First-principles data

## Sr2Rh in Fm-3m, r2SCAN structure
r2SCAN + Boltzmann transport with a constant mean free path results
remark: not checked against measurements; the lattice has imaginary phonons at 295 K in one or more functionals
[ρ(B) − ρ(0)]/ρ(0) (orbital, B ⊥ J, mean of three axes, Bλ = 100 T nm): 0.37 %
[ρ(B) − ρ(0)]/ρ(0) (orbital, B ⊥ J, mean of three axes, Bλ = 1000 T nm): 23 %
orbital Δρ∥/ρ0 averaged over three axes at Bℓ = 100 T·nm: 0.62 %
orbital Δρ∥/ρ0 averaged over three axes at Bℓ = 1000 T·nm: 28 %

## AuGa2 in Fm-3m, r2SCAN structure
HSE06 + Boltzmann transport with a constant mean free path results
remark: not checked against measurements
[ρ(B) − ρ(0)]/ρ(0) (orbital, B ⊥ J, mean of three axes, Bλ = 100 T nm): 0.96 %
[ρ(B) − ρ(0)]/ρ(0) (orbital, B ⊥ J, mean of three axes, Bλ = 1000 T nm): 25 %
orbital Δρ∥/ρ0 averaged over three axes at Bℓ = 100 T·nm: 0.67 %
orbital Δρ∥/ρ0 averaged over three axes at Bℓ = 1000 T·nm: 18 %

## Rh2Ga9 in P21/c, r2SCAN cell and atomic positions, with c > a > b
r2SCAN + SOC + Boltzmann transport with a constant mean free path results
remark: not checked against measurements
[ρ(B) − ρ(0)]/ρ(0) (orbital, B ⊥ J, mean of three axes, Bλ = 100 T nm): 3.9 %
[ρ(B) − ρ(0)]/ρ(0) (orbital, B ⊥ J, mean of three axes, Bλ = 1000 T nm): 78 %
orbital Δρ∥/ρ0 averaged over three axes at Bℓ = 100 T·nm: 1.6 %
orbital Δρ∥/ρ0 averaged over three axes at Bℓ = 1000 T·nm: 24 %

## Ni3Pb2S2 in R-3m, r2SCAN structure
HSE06 + Boltzmann transport with a constant mean free path results
remark: not checked against measurements
[ρ(B) − ρ(0)]/ρ(0) (orbital, B ⊥ J, mean of three axes, Bλ = 100 T nm): 2.2 %
[ρ(B) − ρ(0)]/ρ(0) (orbital, B ⊥ J, mean of three axes, Bλ = 1000 T nm): 73 %
orbital Δρ∥/ρ0 averaged over three axes at Bℓ = 100 T·nm: 1.0 %
orbital Δρ∥/ρ0 averaged over three axes at Bℓ = 1000 T·nm: 22 %

## D022 VNi3, structure optimized with r2SCAN
PBEsol + Boltzmann transport with a constant mean free path results
remark: not checked against measurements
[ρ(B) − ρ(0)]/ρ(0) (orbital, B ⊥ J, mean of three axes, Bλ = 100 T nm): 0.24 %
[ρ(B) − ρ(0)]/ρ(0) (orbital, B ⊥ J, mean of three axes, Bλ = 1000 T nm): 13 %
orbital Δρ∥/ρ0 averaged over three axes at Bℓ = 100 T·nm: 0.16 %
orbital Δρ∥/ρ0 averaged over three axes at Bℓ = 1000 T·nm: 11 %

## HfCoP in Pnma, r2SCAN cell and atomic positions, with c > a > b
r2SCAN + SOC + Boltzmann transport with a constant mean free path results
remark: not checked against measurements; its Fermi surface is small, so slight doping could change this greatly
[ρ(B) − ρ(0)]/ρ(0) (orbital, B ⊥ J, mean of three axes, Bλ = 100 T nm): 4.9 %
[ρ(B) − ρ(0)]/ρ(0) (orbital, B ⊥ J, mean of three axes, Bλ = 1000 T nm): 170 %
orbital Δρ∥/ρ0 averaged over three axes at Bℓ = 100 T·nm: 0.78 %
orbital Δρ∥/ρ0 averaged over three axes at Bℓ = 1000 T·nm: 12 %

## HfOsSi in Ima2, r2SCAN cell and atomic positions, with b > a > c
LAK + Boltzmann transport with a constant mean free path results
remark: not checked against measurements
[ρ(B) − ρ(0)]/ρ(0) (orbital, B ⊥ J, mean of three axes, Bλ = 100 T nm): 1.8 %
[ρ(B) − ρ(0)]/ρ(0) (orbital, B ⊥ J, mean of three axes, Bλ = 1000 T nm): 39 %
orbital Δρ∥/ρ0 averaged over three axes at Bℓ = 100 T·nm: 0.42 %
orbital Δρ∥/ρ0 averaged over three axes at Bℓ = 1000 T·nm: 9.3 %

## SrIrGe3 in I4mm, structure optimized with r2SCAN
r2SCAN + Boltzmann transport with a constant mean free path results
remark: not checked against measurements
[ρ(B) − ρ(0)]/ρ(0) (orbital, B ⊥ J, mean of three axes, Bλ = 100 T nm): 0.74 %
[ρ(B) − ρ(0)]/ρ(0) (orbital, B ⊥ J, mean of three axes, Bλ = 1000 T nm): 29 %
orbital Δρ∥/ρ0 averaged over three axes at Bℓ = 100 T·nm: 0.30 %
orbital Δρ∥/ρ0 averaged over three axes at Bℓ = 1000 T·nm: 11 %

## CoPdO2 delafossite, structure optimized with r2SCAN
r2SCAN + SOC + Boltzmann transport with a constant mean free path results
remark: not checked against measurements
[ρ(B) − ρ(0)]/ρ(0) (orbital, B ⊥ J, mean of three axes, Bλ = 100 T nm): 0.17 %
[ρ(B) − ρ(0)]/ρ(0) (orbital, B ⊥ J, mean of three axes, Bλ = 1000 T nm): 13 %
orbital Δρ∥/ρ0 averaged over three axes at Bℓ = 100 T·nm: 0.012 %
orbital Δρ∥/ρ0 averaged over three axes at Bℓ = 1000 T·nm: 0.78 %

## LaPd2Ga2 in P4/nmm, r2SCAN structure
r2SCAN + Boltzmann transport with a constant mean free path results
remark: not checked against measurements; a lower, magnetic state may exist
[ρ(B) − ρ(0)]/ρ(0) (orbital, B ⊥ J, mean of three axes, Bλ = 100 T nm): 3.3 %
[ρ(B) − ρ(0)]/ρ(0) (orbital, B ⊥ J, mean of three axes, Bλ = 1000 T nm): 77 %
orbital Δρ∥/ρ0 averaged over three axes at Bℓ = 100 T·nm: 1.4 %
orbital Δρ∥/ρ0 averaged over three axes at Bℓ = 1000 T·nm: 21 %

## Ta2Co in I4/mcm, structure optimized with r2SCAN
LAK + Boltzmann transport with a constant mean free path results
remark: not checked against measurements
[ρ(B) − ρ(0)]/ρ(0) (orbital, B ⊥ J, mean of three axes, Bλ = 100 T nm): 2.2 %
[ρ(B) − ρ(0)]/ρ(0) (orbital, B ⊥ J, mean of three axes, Bλ = 1000 T nm): 50 %
orbital Δρ∥/ρ0 averaged over three axes at Bℓ = 100 T·nm: 1.1 %
orbital Δρ∥/ρ0 averaged over three axes at Bℓ = 1000 T·nm: 23 %

## LiCaSn in P-6m2, structure optimized with r2SCAN
LAK + Boltzmann transport with a constant mean free path results
remark: not checked against measurements
[ρ(B) − ρ(0)]/ρ(0) (orbital, B ⊥ J, mean of three axes, Bλ = 100 T nm): 1.2 %
[ρ(B) − ρ(0)]/ρ(0) (orbital, B ⊥ J, mean of three axes, Bλ = 1000 T nm): 32 %
orbital Δρ∥/ρ0 averaged over three axes at Bℓ = 100 T·nm: 0.18 %
orbital Δρ∥/ρ0 averaged over three axes at Bℓ = 1000 T·nm: 1.9 %

## TiCu2P in I41/amd, r2SCAN structure
PBEsol + Boltzmann transport with a constant mean free path results
remark: not checked against measurements
[ρ(B) − ρ(0)]/ρ(0) (orbital, B ⊥ J, mean of three axes, Bλ = 100 T nm): 4.4 %
[ρ(B) − ρ(0)]/ρ(0) (orbital, B ⊥ J, mean of three axes, Bλ = 1000 T nm): 100 %
orbital Δρ∥/ρ0 averaged over three axes at Bℓ = 100 T·nm: 1.3 %
orbital Δρ∥/ρ0 averaged over three axes at Bℓ = 1000 T·nm: 21 %

## Pd7Se2 in P21/c, r2SCAN structure, axes b < a < c
r2SCAN + Boltzmann transport with a constant mean free path results
remark: not checked against measurements
[ρ(B) − ρ(0)]/ρ(0) (orbital, B ⊥ J, mean of three axes, Bλ = 100 T nm): 3.8 %
[ρ(B) − ρ(0)]/ρ(0) (orbital, B ⊥ J, mean of three axes, Bλ = 1000 T nm): 77 %
orbital Δρ∥/ρ0 averaged over three axes at Bℓ = 100 T·nm: 2.4 %
orbital Δρ∥/ρ0 averaged over three axes at Bℓ = 1000 T·nm: 40 %

## half-Heusler NiZnSb, structure optimized with r2SCAN
r2SCAN + Boltzmann transport with a constant mean free path results
remark: not checked against measurements
[ρ(B) − ρ(0)]/ρ(0) (orbital, B ⊥ J, mean of three axes, Bλ = 100 T nm): 0.61 %
[ρ(B) − ρ(0)]/ρ(0) (orbital, B ⊥ J, mean of three axes, Bλ = 1000 T nm): 19 %
orbital Δρ∥/ρ0 averaged over three axes at Bℓ = 100 T·nm: 0.60 %
orbital Δρ∥/ρ0 averaged over three axes at Bℓ = 1000 T·nm: 16 %

## Y3Pd4 in R-3, structure optimized with r2SCAN
r2SCAN + SOC + Boltzmann transport with a constant mean free path results
remark: not checked against measurements
[ρ(B) − ρ(0)]/ρ(0) (orbital, B ⊥ J, mean of three axes, Bλ = 100 T nm): 2.8 %
[ρ(B) − ρ(0)]/ρ(0) (orbital, B ⊥ J, mean of three axes, Bλ = 1000 T nm): 60 %
orbital Δρ∥/ρ0 averaged over three axes at Bℓ = 100 T·nm: 1.5 %
orbital Δρ∥/ρ0 averaged over three axes at Bℓ = 1000 T·nm: 28 %

## 3R-Nb2CS2, structure optimized with r2SCAN
HSE06 + Boltzmann transport with a constant mean free path results
remark: not checked against measurements; without dispersion, so weakly bound layers or chains may lie too far apart
[ρ(B) − ρ(0)]/ρ(0) (orbital, B ⊥ J, mean of three axes, Bλ = 100 T nm): 1.5 %
[ρ(B) − ρ(0)]/ρ(0) (orbital, B ⊥ J, mean of three axes, Bλ = 1000 T nm): 54 %
orbital Δρ∥/ρ0 averaged over three axes at Bℓ = 100 T·nm: 0.78 %
orbital Δρ∥/ρ0 averaged over three axes at Bℓ = 1000 T·nm: 21 %

## ZrRhGe in Pnma, r2SCAN cell and atomic positions, with c > a > b
PBEsol + Boltzmann transport with a constant mean free path results
remark: not checked against measurements
[ρ(B) − ρ(0)]/ρ(0) (orbital, B ⊥ J, mean of three axes, Bλ = 100 T nm): 1.1 %
[ρ(B) − ρ(0)]/ρ(0) (orbital, B ⊥ J, mean of three axes, Bλ = 1000 T nm): 30 %
orbital Δρ∥/ρ0 averaged over three axes at Bℓ = 100 T·nm: 0.47 %
orbital Δρ∥/ρ0 averaged over three axes at Bℓ = 1000 T·nm: 14 %

## SrCdGe in Pnma, r2SCAN cell and atomic positions, with c > a > b
LAK + Boltzmann transport with a constant mean free path results
remark: not checked against measurements; its Fermi surface is small, so slight doping could change this greatly
[ρ(B) − ρ(0)]/ρ(0) (orbital, B ⊥ J, mean of three axes, Bλ = 100 T nm): 7.8 %
[ρ(B) − ρ(0)]/ρ(0) (orbital, B ⊥ J, mean of three axes, Bλ = 1000 T nm): 230 %
orbital Δρ∥/ρ0 averaged over three axes at Bℓ = 100 T·nm: 2.0 %
orbital Δρ∥/ρ0 averaged over three axes at Bℓ = 1000 T·nm: 13 %

## RhBi3 in Pnma, r2SCAN cell and atomic positions, with c > a > b
LAK + Boltzmann transport with a constant mean free path results
remark: not checked against measurements; without dispersion, so weakly bound layers or chains may lie too far apart
[ρ(B) − ρ(0)]/ρ(0) (orbital, B ⊥ J, mean of three axes, Bλ = 100 T nm): 2.2 %
[ρ(B) − ρ(0)]/ρ(0) (orbital, B ⊥ J, mean of three axes, Bλ = 1000 T nm): 57 %
orbital Δρ∥/ρ0 averaged over three axes at Bℓ = 100 T·nm: 0.94 %
orbital Δρ∥/ρ0 averaged over three axes at Bℓ = 1000 T·nm: 22 %

## BiPtTe in P213, r2SCAN structure
HSE06 + Boltzmann transport with a constant mean free path results
remark: not checked against measurements; without dispersion, so weakly bound layers or chains may lie too far apart
[ρ(B) − ρ(0)]/ρ(0) (orbital, B ⊥ J, mean of three axes, Bλ = 100 T nm): 1.4 %
[ρ(B) − ρ(0)]/ρ(0) (orbital, B ⊥ J, mean of three axes, Bλ = 1000 T nm): 47 %
orbital Δρ∥/ρ0 averaged over three axes at Bℓ = 100 T·nm: 0.80 %
orbital Δρ∥/ρ0 averaged over three axes at Bℓ = 1000 T·nm: 31 %

## BaMg2Ge2 in I4/mmm, structure optimized with r2SCAN
LAK + Boltzmann transport with a constant mean free path results
remark: not checked against measurements
[ρ(B) − ρ(0)]/ρ(0) (orbital, B ⊥ J, mean of three axes, Bλ = 100 T nm): 3.4 %
[ρ(B) − ρ(0)]/ρ(0) (orbital, B ⊥ J, mean of three axes, Bλ = 1000 T nm): 130 %
orbital Δρ∥/ρ0 averaged over three axes at Bℓ = 100 T·nm: 0.90 %
orbital Δρ∥/ρ0 averaged over three axes at Bℓ = 1000 T·nm: 6.9 %

## Ca3Ir4Ge4 in I-43m, structure optimized with r2SCAN
r2SCAN + SOC + Boltzmann transport with a constant mean free path results
remark: not checked against measurements
[ρ(B) − ρ(0)]/ρ(0) (orbital, B ⊥ J, mean of three axes, Bλ = 100 T nm): 3.4 %
[ρ(B) − ρ(0)]/ρ(0) (orbital, B ⊥ J, mean of three axes, Bλ = 1000 T nm): 70 %
orbital Δρ∥/ρ0 averaged over three axes at Bℓ = 100 T·nm: 1.8 %
orbital Δρ∥/ρ0 averaged over three axes at Bℓ = 1000 T·nm: 27 %

## ZrGa2 in Cmmm, r2SCAN structure, axes a < c < b
HSE06 + Boltzmann transport with a constant mean free path results
remark: not checked against measurements
[ρ(B) − ρ(0)]/ρ(0) (orbital, B ⊥ J, mean of three axes, Bλ = 100 T nm): 2.3 %
[ρ(B) − ρ(0)]/ρ(0) (orbital, B ⊥ J, mean of three axes, Bλ = 1000 T nm): 54 %
orbital Δρ∥/ρ0 averaged over three axes at Bℓ = 100 T·nm: 0.97 %
orbital Δρ∥/ρ0 averaged over three axes at Bℓ = 1000 T·nm: 19 %

## Au3Cd5 in I4/mcm, structure optimized with r2SCAN
r2SCAN + SOC + Boltzmann transport with a constant mean free path results
remark: not checked against measurements
[ρ(B) − ρ(0)]/ρ(0) (orbital, B ⊥ J, mean of three axes, Bλ = 100 T nm): 3.7 %
[ρ(B) − ρ(0)]/ρ(0) (orbital, B ⊥ J, mean of three axes, Bλ = 1000 T nm): 66 %
orbital Δρ∥/ρ0 averaged over three axes at Bℓ = 100 T·nm: 2.5 %
orbital Δρ∥/ρ0 averaged over three axes at Bℓ = 1000 T·nm: 39 %

## Ta4AlC3 MAX phase, structure optimized with r2SCAN
r2SCAN + Boltzmann transport with a constant mean free path results
remark: not checked against measurements
[ρ(B) − ρ(0)]/ρ(0) (orbital, B ⊥ J, mean of three axes, Bλ = 100 T nm): 2.3 %
[ρ(B) − ρ(0)]/ρ(0) (orbital, B ⊥ J, mean of three axes, Bλ = 1000 T nm): 50 %
orbital Δρ∥/ρ0 averaged over three axes at Bℓ = 100 T·nm: 1.1 %
orbital Δρ∥/ρ0 averaged over three axes at Bℓ = 1000 T·nm: 17 %

## Ba3Al5 in P63/mmc, r2SCAN structure
r2SCAN + Boltzmann transport with a constant mean free path results
remark: not checked against measurements
[ρ(B) − ρ(0)]/ρ(0) (orbital, B ⊥ J, mean of three axes, Bλ = 100 T nm): 3.1 %
[ρ(B) − ρ(0)]/ρ(0) (orbital, B ⊥ J, mean of three axes, Bλ = 1000 T nm): 49 %
orbital Δρ∥/ρ0 averaged over three axes at Bℓ = 100 T·nm: 1.6 %
orbital Δρ∥/ρ0 averaged over three axes at Bℓ = 1000 T·nm: 20 %

## ScPd2Ga in Fm-3m, structure optimized with r2SCAN
r2SCAN + Boltzmann transport with a constant mean free path results
remark: not checked against measurements; the lattice has imaginary phonons at 295 K in one or more functionals
[ρ(B) − ρ(0)]/ρ(0) (orbital, B ⊥ J, mean of three axes, Bλ = 100 T nm): 0.92 %
[ρ(B) − ρ(0)]/ρ(0) (orbital, B ⊥ J, mean of three axes, Bλ = 1000 T nm): 27 %
orbital Δρ∥/ρ0 averaged over three axes at Bℓ = 100 T·nm: 0.31 %
orbital Δρ∥/ρ0 averaged over three axes at Bℓ = 1000 T·nm: 8.1 %

## LaAu2Si2 in I4/mmm, r2SCAN structure
HSE06 + Boltzmann transport with a constant mean free path results
remark: not checked against measurements
[ρ(B) − ρ(0)]/ρ(0) (orbital, B ⊥ J, mean of three axes, Bλ = 100 T nm): 0.52 %
[ρ(B) − ρ(0)]/ρ(0) (orbital, B ⊥ J, mean of three axes, Bλ = 1000 T nm): 23 %
orbital Δρ∥/ρ0 averaged over three axes at Bℓ = 100 T·nm: 0.44 %
orbital Δρ∥/ρ0 averaged over three axes at Bℓ = 1000 T·nm: 21 %

## InNbS2 in P-6m2, structure optimized with r2SCAN
r2SCAN + Boltzmann transport with a constant mean free path results
remark: not checked against measurements
[ρ(B) − ρ(0)]/ρ(0) (orbital, B ⊥ J, mean of three axes, Bλ = 100 T nm): 1.3 %
[ρ(B) − ρ(0)]/ρ(0) (orbital, B ⊥ J, mean of three axes, Bλ = 1000 T nm): 41 %
orbital Δρ∥/ρ0 averaged over three axes at Bℓ = 100 T·nm: 0.39 %
orbital Δρ∥/ρ0 averaged over three axes at Bℓ = 1000 T·nm: 8.0 %

## Pd8In2Se in P4/mmm, structure optimized with r2SCAN
PBEsol + Boltzmann transport with a constant mean free path results
remark: not checked against measurements
[ρ(B) − ρ(0)]/ρ(0) (orbital, B ⊥ J, mean of three axes, Bλ = 100 T nm): 1.6 %
[ρ(B) − ρ(0)]/ρ(0) (orbital, B ⊥ J, mean of three axes, Bλ = 1000 T nm): 41 %
orbital Δρ∥/ρ0 averaged over three axes at Bℓ = 100 T·nm: 0.70 %
orbital Δρ∥/ρ0 averaged over three axes at Bℓ = 1000 T·nm: 17 %

## B1 YSe, structure optimized with r2SCAN
LAK + Boltzmann transport with a constant mean free path results
remark: not checked against measurements; the lattice has imaginary phonons at 295 K in one or more functionals
[ρ(B) − ρ(0)]/ρ(0) (orbital, B ⊥ J, mean of three axes, Bλ = 100 T nm): 0.69 %
[ρ(B) − ρ(0)]/ρ(0) (orbital, B ⊥ J, mean of three axes, Bλ = 1000 T nm): 12 %
orbital Δρ∥/ρ0 averaged over three axes at Bℓ = 100 T·nm: 0.35 %
orbital Δρ∥/ρ0 averaged over three axes at Bℓ = 1000 T·nm: 3.0 %